La5V3O7S6 in Pmmn
functional: r2SCAN+rVV10
remark: the magnetic order is undecided
net magnetization: 0.19 μB/atom

Li16Tl15Zn16AuS32 in No. 1
functional: r2SCANh
net magnetization: 0.00 μB/atom

ordered ZnSe0.2S0.8 in No. 82
functional: r²SCAN
net magnetization: 0.00 μB/atom

Sr4Ca11ZnO16 in No. 139
functional: r2SCAN0
net magnetization: 0.00 μB/atom

NaCu2O2 in No. 62
functional: r²SCAN
net magnetization: 0.00 μB/atom

Ho5SiS4 in No. 87
functional: r²SCAN
remark: 4f moments left out
net magnetization: 0.00 μB/atom

Dy4S3Br in No. 194
functional: r²SCAN
remark: 4f moments left out
net magnetization: 0.00 μB/atom

SrTa4O11 in No. 182
functional: r2SCAN+rVV10
net magnetization: 0.00 μB/atom

CaCeAg4 in No. 44
functional: r²SCAN
remark: the magnetic order is undecided
net magnetization: 0.21 μB/atom

Y6Pd2Zn in No. 71
functional: PBEsol
net magnetization: 0.00 μB/atom

CrB-type CaSi
functional: r²SCAN
net magnetization: 0.00 μB/atom

ordered HgSe0.2S0.8 in No. 160
functional: r2SCAN+rVV10
net magnetization: 0.00 μB/atom